CH$_2$CH(ads) → CH$_2$(ads) + CH(ads) on mixed-terminated (Al/Ir) IrAl(110) was studied in optB88-vdW//rev-vdW-DF2 (remark: not checked against measurements), where its reaction energy relative to isolated adsorbed species, without coadsorbate interactions equals 0.82 eV.

the reaction cyclo[C(CF3)CHC(CF3)OSiHO]* → SiHOC(CF3)(CHC(CF3)(O))* on Ir(211) was studied in optB88-vdW//rev-vdW-DF2 (remark: not checked against measurements), where its reaction energy relative to isolated adsorbed species, without coadsorbate interactions equals 0.62 eV.

the reaction cyclo[C(CH2CH3)(SiCl3)CHCHCHCH]* → (EtCp)* + SiCl3* on Ni-terminated δ-Ni2Si(100) (axes b < a < c) was studied in rev-vdW-DF2 (remark: not checked against measurements), where its reaction energy relative to isolated adsorbed species, without coadsorbate interactions equals -1.20 eV.

Within r²SCAN+rVV10, the reaction Ru(EtCp)2 → Ru(EtCp)* + EtCp* (Ru(EtCp)2 = bis(ethylcyclopentadienyl)ruthenium) on bare Cu(111) slab (0.88 nm² cell) (remark: not checked against measurements) is found to have an E(adsorbed products) − E(separated reactants) of -0.80 eV.

The reaction O-H* + HfCp2Me2 → O-Hf(C5H5)Me2* + CpH (HfCp2Me2 = bis(cyclopentadienyl)dimethylhafnium) at a full inhibitor layer of trimethoxy(propyl)silane (bound by Si(nPr)(OMe)3 + H* → SiC5H13O2* + CH4O; 2.5 per nm²), less one molecule per cell, on amorphous HfO$_2$ with 6.7 OH/nm² (1.19 nm² cell) was studied in ωB97M-V//r²SCAN+rVV10 (remark: not checked against measurements; one patch of a glass that a learned potential made), where its E(adsorbed products) − E(separated reactants) equals 0.06 eV and its energy of the separated products relative to the separated reactants equals 0.26 eV.

splitting of chemisorbed SiH$_2$Cl$_2$ into adsorbed SiHCl$_2$ and a hydrogen adatom on Si-terminated CoSi$_2$(111) was studied in r²SCAN+rVV10//rev-vdW-DF2 (remark: not checked against measurements), where its reaction energy relative to isolated adsorbed species, without coadsorbate interactions equals -1.28 eV.

the reaction MoO(HCl)N* → MoON* + HCl* on Mo/N-terminated β-Mo2N(001) was studied in RPBE//rev-vdW-DF2 (remark: this method puts whole depositions too far uphill), where its reaction energy relative to isolated adsorbed species, without coadsorbate interactions equals 0.20 eV.

Within ωB97M-V//r²SCAN+rVV10, the reaction O-[C6H15Si]* + Ru(EtCp)2 → O-Ru(EtCp)* + [C6H15Si]EtCp (Ru(EtCp)2 = bis(ethylcyclopentadienyl)ruthenium) at a full inhibitor layer of butyl(dimethylamino)dimethylsilane (bound by SiMe2(nBu)(NMe2) + H* → SiC6H15* + C2H7N; 2.1 per nm²), less one molecule per cell, on amorphous SiO2 with 4.1 OH per nm² (1.45 nm² cell) (remark: not checked against measurements; one patch of a glass that a learned potential made; the slab has a lower form) is found to have an E(adsorbed products) − E(separated reactants) of 2.44 eV and an energy of the separated products relative to the separated reactants of 3.57 eV.

Within RPBE//rev-vdW-DF2, CH$_2$CH* dissociation to CH$_2$* and CH* on the Si termination of ZrSi$_2$(021) (c < a < b setting) (remark: not checked against measurements) is found to have a reaction energy relative to isolated adsorbed species, without coadsorbate interactions of -0.10 eV.

Within RPBE//rev-vdW-DF2, SiI$_3$OC(CH$_3$)(CHC(CH$_3$)(O))(a) fragmentation to SiI$_2$OC(CH$_3$)(CHC(CH$_3$)(O))(a) + I(a) on (110)-oriented CsCl-type RuSi with Ru and Si in the terminating layer (remark: not checked against measurements; a lower, chelated state may have been missed) is found to have a reaction energy relative to isolated adsorbed species, without coadsorbate interactions of -1.99 eV.

Within RPBE//rev-vdW-DF2, the surface step CH$_3$C(O)NCH$_2$* + O* → CH$_3$C(O)NCH* + OH* on the (10$\bar{1}$5) face of ruthenium (remark: not checked against measurements) is found to have a reaction energy relative to isolated adsorbed species, without coadsorbate interactions of 0.52 eV.

The reaction Ru(dmbd)(CO)3 → Ru(dmbd)(CO)2* + CO (Ru(dmbd)(CO)3 = tricarbonyl(2,3-dimethylbutadiene)ruthenium) on a-Si$_3$N$_4$ slab terminated by NH$_2$ (4.3 nm⁻²) and NH (4.3 nm⁻²) (1.16 nm² cell) was studied in optB88-vdW//r²SCAN+rVV10 (remark: not checked against measurements; its edge-sharing tetrahedra may be unusually reactive; one patch of a glass that a learned potential made; the slab has a lower form), where its E(adsorbed products) − E(separated reactants) equals -0.19 eV, its energy of the separated products relative to the separated reactants equals 0.02 eV and its energy of desorption of the volatile product equals 0.21 eV.